tetragonal magnesium difluoride / r2SCAN+D4 (remark: the highest polar mode's) / long-wavelength transverse optical (TO) phonon frequency: 467 1/cm
rock-salt ytterbium(II) telluride / revPBE / long-wavelength transverse optical (TO) phonon frequency: 103 1/cm; vs lab value: zone-centre TO phonon = 98 cm⁻¹ (IR)
NiWO4 in P2/c / B3LYP (remark: the highest polar mode's) / long-wavelength transverse optical (TO) phonon frequency: 856 1/cm
zirconium tin sulfide ZrSnS3 in No. 62 / PBEsol (remark: the highest polar mode's) / long-wavelength transverse optical (TO) phonon frequency: 331 1/cm